Computed values

PBEsol run on Al4V2Y in I4/mmm, #139 finished: density of states within about 0.4 eV of the Fermi level = 0.737 states/eV per atom
r2SCAN+D3(BJ) run on AlIn5N5As in P1, #1, neutral V_In (site 3 of 5), 24 atoms per supercell (remark: doubtful: a missing or small moment may come from starting with too little spin, or none) finished: density of states within about 0.4 eV of the Fermi level = 0.321 states/eV per atom